Computed values

## SiO2 (space group I-4), +1.5% biaxial strain parallel to (110), zero out-of-plane strain
PET-OMAD-S (machine-learned potential) results
energy relative to the unstrained structure: 1.270 meV atom⁻¹
mean biaxial stress (tension positive): 0.855 GPa

## PtPdMn2 (space group C2/m)
SevenNet-0 (machine-learned potential) results
remark: not the ground state; without LO-TO splitting
maximum zone-center phonon frequency (no LO-TO splitting): 272 cm^-1

## Sr4CuCoN4 (space group C2/m), +1% biaxial strain parallel to (001), zero out-of-plane strain
r²SCAN results
energy relative to the unstrained structure: 1.853 meV atom⁻¹
mean biaxial stress (tension positive): 1.788 GPa

## Hf2S2SeTe (space group P3m1)
rev-vdW-DF2 results
DOS near EF (about ±0.2 eV): 0.348 states/eV per atom

## Hf2ZrTi2N5 (space group R-3m)
MACE-MPA-0 (machine-learned potential) results
mean atomic volume: 11 Å3/atom

## Nb2CN (space group P3m1), -3% uniaxial strain along [1-100]
PET-OMat-S (machine-learned potential) results
mean atomic volume: 14 Å3/atom

## ZrLi (space group Pm-3m)
SCAN results
DOS near EF (about ±0.2 eV): 0.977 states/eV per atom
mean Fermi speed: 3.370 10⁵ m/s

## ordered Ge0.75Si0.25 (space group R3m)
HSEsol results
calculated min. direct gap: 1.012 eV